Simulation summary

compound & system & theory & remark & result \\
\hline
OH-terminated α-cristobalite SiO$_2$(101) with 4.9 single Si-OH groups per nm² & band of the antisymmetric Mo-Cl stretch of Cl bonded to Mo (the higher in wavenumber of 2 such; one mode per cell) at the reacting site before the step O-MoCl4* + NH3 → O-MoCl3(NH2)* + HCl (earlier: MoCl5 binds at O-H and loses Cl as HCl), A$_{cell}$ = 1.6 nm² & rev-vdW-DF2 & - & average length of the stretching bonds 2.254 Å \\
otherwise H-passivated (110) surface of Si & band of the Si-H stretch of SiH2 bonded to Cl and Ge (2 modes per cell) at the reacting site before the step SiH2Cl* → SiH* + HCl(g) (at two bonded surface atoms (Ge-SiH2Cl and Ge-H)), A$_{cell}$ = 1.3 nm² & r2SCAN+rVV10 & - & average length of the stretching bonds 1.480 Å; Cartesian IFC between the bonded atoms in the bond direction 17.1 eV/Å² \\
(11$\bar{2}$0)-oriented 4H-SiC with hydrogen surface termination outside the reaction site & band of the Si-H stretch of SiH bonded to three C (mixed with the Si-H stretch of SiH3 bonded to C; the lower in wavenumber of 2 such; 2 modes per cell) at the reacting site after the step SiH4(g) → SiH3* + H* (at two bonded surface atoms (bare Si and bare C)), A$_{cell}$ = 1.1 nm² & r2SCAN+rVV10 & the product may have lower forms & average length of the stretching bonds 1.489 Å; Cartesian IFC between the bonded atoms in the bond direction 15.5 eV/Å²; participation of the named motion in the band 75 % \\
β-Si$_3$N$_4$(0001) with no adsorbed species & band of the antisymmetric C-H stretch of CH3 bonded to N (mixed with the symmetric C-H stretch of CH3 bonded to C; the lower in wavenumber of 2 such; 2 modes per cell) at the reacting site after the step Hf(NEtMe)4 → Hf(NEtMe)3* + NEtMe*, A$_{cell}$ = 1.5 nm² & PBEsol & the product may have lower forms & average length of the stretching bonds 1.109 Å \\